Calculated properties

| Formula | Symmetry | Case | Method | Remark | Result |
|---|---|---|---|---|---|
| α-quartz SiO2 | - | Hf replacing Si complexed with N replacing O, spin-1/2 center with charge +2 and roughly C1 symmetry | r²SCAN on HSE06 geometries | - | net spin on all the Hf atoms 0.00 electrons; net spin on all the N atoms 0.60 electrons; net spin on all the O atoms 0.38 electrons; net spin on all the Si atoms 0.01 electrons |
| HfZrO4 | Pc, No. 7 | Ta replacing Hf, polar orthorhombic polymorph, (001) planes occupied alternately by hafnium and zirconium, defect with net charge 0, electron spin 1/2 and symmetry close to C1 | r²SCAN on HSE06 geometries | - | net spin on all the Hf atoms 0.02 electrons; net spin on all the O atoms 0.23 electrons; net spin on all the Ta atoms 0.65 electrons; net spin on all the Zr atoms 0.10 electrons |
| HfSiO4 | I41/amd | Y on Hf's site, charge 0, spin 1/2, about C1 symmetry | DFT-HSE06 | the defect's images may have set the spin's place | net spin on all the Hf atoms -0.02 electrons; net spin on all the O atoms 1.03 electrons; net spin on all the Si atoms -0.01 electrons; net spin on all the Y atoms 0.00 electrons |
| HfO2 | Pca21, No. 29 | Lu replacing Hf, spin-1/2 center with charge 0 and roughly C1 symmetry | r²SCAN on HSE06 geometries | a lower, rearranged state exists; the defect's images may have set the spin's place; the electron may be partly the host's own | net spin on all the Hf atoms -0.04 electrons; net spin on all the Lu atoms 0.01 electrons; net spin on all the O atoms 1.03 electrons |
| cubic Y2O3 | - | Hf replacing Y complexed with N replacing O, defect charge +1, S = 1/2, Y position (6 × O, d_avg = 2.28 Å), ~C1 point symmetry | DFT-HSE06 | - | net spin on all the Hf atoms -0.02 electrons; net spin on all the N atoms 0.85 electrons; net spin on all the O atoms 0.13 electrons; net spin on all the Y atoms 0.03 electrons |